DFT results

Formula, Case, Theory, Remark, Result
elementary step *Al(acac) → *Al + *acac over Rh(111), acac: acetylacetonate, rev-vdW-DF2, -, Al-O distance in the transition state (breaking bond) 2.69 Å; magnitude of the transition state's imaginary frequency (rigid slab) 117 cm-1; net Bader charge on the adsorbate in the transition state 0.35 e; zero-point correction to the forward barrier -0.09 eV
AlH(acac)* → AlH* + acac* on Ru(0001), acac: acetylacetonate, rev-vdW-DF2, -, Al-O distance in the transition state (breaking bond) 2.82 Å; magnitude of the transition state's imaginary frequency (rigid slab) 72 cm-1; net Bader charge on the adsorbate in the transition state 0.24 e; zero-point correction to the forward barrier -0.15 eV
acetylacetonate-loss step Al(C5H7O2)(CH₃)* → Al(CH₃)* + C5H7O2* on IrAl(110) (mixed Al/Ir termination), acac: acetylacetonate, rev-vdW-DF2, the saddle has no imaginary mode on a rigid slab; the surface itself rearranges; DFT didn't follow the whole path, Al-O distance in the transition state (breaking bond) 2.77 Å; net Bader charge on the adsorbate in the transition state -0.64 e; zero-point correction to the forward barrier -0.04 eV